DFT results

1. Sc2TiO (No. 194): PBEsol+DMFT highest long-lived on-site d-electron moment in the paramagnetic (PM) phase 0.191 Bohr magnetons, largest instantaneous d-shell magnetic moment 1.681 Bohr magnetons, effective mass enhancement 1.109
2. RbCuWO4 (No. 82), +1.5% biaxial strain parallel to (001): DD-r2SCANH calculated direct band gap 4.654 eV
3. Bi2Au2Sn (No. 156): r2SCAN E_form 0.06 eV atom⁻¹
4. Ta5NbC2As2 (No. 38): r2SCAN volume per atom 14.7 Å^3/atom
5. γ-PbGe4O9, +1.2% [100] uniaxial strain: r2SCAN E(ε) − E(0) 0.652 meV atom⁻¹, σ (uniaxial, tension positive) 1.571 GPa
6. Nb2GaSn3 (No. 43), constrained to the Nb2Sn3Pb lattice: PBEsol electronic DOS in a window of about ±0.4 eV centered on the Fermi energy 0.549 states/eV per atom
7. Mn3SiTe4 (No. 121): PBEsol (remark: not the ground state) net spin moment 1.63 μ_B/atom
8. BaNb2O6 (No. 51), -1.6% biaxial strain parallel to (010): r2SCAN lattice parameter a 10.34 Å, b-axis lattice constant 3.939 Å, lattice parameter c 6.061 Å, density 5.640 g/cc, mean nearest-neighbour distance 2.038 Å, d_min(Ba–first shell) 2.762 Å; vs measured: unstrained BaNb2O6 (orthorhombic): density = 5.44 g/cm³ (298 K)